DFT results

compound & space group & case & functional & result & measured \\
\hline
NaZn2ScS4 & P-3m1 & temperature: 300 & PBEsol & κL in the highest-conductivity direction (BTE, PBEsol, 300 K) 6.84 W/m-K; lowest directional κL at 300 K from the PBEsol phonon Boltzmann transport equation 1.86 W/m-K; max/min anisotropy ratio of κ_lat at 300 K from Boltzmann transport calculations using the PBEsol functional 3.68; PBEsol-BTE mean phonon thermal conductivity at 300 K neglecting phonon-isotope scattering 5.32 W/m-K; phonon ⟨Γ/ω⟩ at 300 K (PBEsol, BTE) 1.6 %; coherence fraction κC/κL at 300 K (PBEsol, BTE) 4 % & - \\
Cs2NaI & R-3m & - & r2SCAN & E_form -0.8 eV per atom & - \\
NbO2Br & Ama2 & - & vdW-DF-cx & density 4.89 g/cm3; energy above the lowest-energy combination of other phases -13 meV per atom & - \\
ZrNbNi6 & P-6m2 & - & r2SCAN & density 8.98 g/cm3; cohesive energy Ec 5.35 eV per atom; D(EF) 0.545 per eV per atom & - \\
ErNb4C5 & I4/m & - & linear response in r2SCAN & electron-phonon interaction constant λ 0.86 & - \\
Ba2HfSbO6 & R3m & - & r2SCAN with independent particles and HSE06's gap, at long wavelengths & Δn(ω→0) in the IPA 0.021; long-wavelength refractive index (IPA) 2.12 & - \\
YbO & Fm-3m & - & r2SCAN+rVV10 & total magnetic moment per atom 0.0 μ_B/atom & - \\
CaAgBr3 & R-3c & - & r2SCAN+rVV10 & cell volume per atom 30 Å^3/atom & - \\
Rb2TlPo6 & I4/mmm & - & r2SCAN+rVV10, from the optical spectrum & plasma frequency of the Drude term 6.66 eV & - \\
MgHgCr2O8 & C2/m & - & r2SCAN+rVV10 & E_form -1.8 eV per atom & - \\
NaTlSe2 & R-3m & - & r2SCAN, of the electrons alone & RI 2.986; birefringence δ 0.649 & - \\
SrCuSi & P6_3/mmc & - & r2SCAN & total magnetic moment per atom 0.0 μ_B/atom & - \\
LiSrP & P-6m2 & - & HSE06 & cell volume per atom 22 Å^3/atom & - \\
SrCd2P2 & P-3m1 & - & r2SCAN with spin-orbit coupling & signed inversion gap at the r2SCAN level (positive if normal, negative if inverted) 1.21 eV & - \\
SrNi2Ge & Cmcm & - & r2SCAN & total magnetic moment per atom 0.0 μ_B/atom & - \\
NaAuTe & P6_3/mmc & - & r2SCAN+rVV10 & width of the photon-energy range with indefinite permittivity 0.00 eV; chroma C* 5; CIE 1976 lightness (L*) 60; a* value 1; CIE 1976 colour parameter b* -5; solar absorptivity of a planar surface 70 % & - \\
Ruddlesden-Popper Sr2SnO4 & I4/mmm & - & r2SCAN & effective mass of electrons 0.37 m₀ & - \\
BaGeP2Se6 & P2_1 & - & r2SCAN+rVV10 & max. thickness-shear k² 1.3 %; maximum e31,f 0.19 C m⁻²; maximum energy harvesting figure of merit e31,f²/ε 0.4 GPa & - \\
PbThI6 & P312 & - & HSE06 & calculated bandgap 3.9 eV & - \\
CuInCl2 & I-4m2 & - & r2SCAN & E_form -0.8 eV per atom & - \\
δ-AlO(OH) & Pmn2_1 & - & PBEsol & E_form -2.4 eV per atom & AlO(OH) (boehmite): formation enthalpy = -996.1 kJ/mol (298 K, recommended value) \\
LiSbS2 & Cc & - & the Wannier-Mott model (on r2SCAN's masses and permittivity) & effective Bohr radius of the Mott-Wannier exciton 34.6 Å; exciton binding energy Eb (Wannier–Mott model) 0.022 eV & - \\
Li2HfN2 & P-3m1 & - & r2SCAN & m*_DOS,e 2.859 m₀; lightest principal electron mass 0.524 m₀; m*e along the heaviest axis 4.361 m₀; energy of the next band above the CBM at the same k-point, relative to the CBM 2.87 eV; valence-band DOS effective mass 1.39 m₀; mh* along the lightest direction 0.421 m₀ & - \\
Pd2Te4Se3 & R3 & - & r2SCAN+rVV10 & total magnetic moment per atom 0.0 μ_B/atom & - \\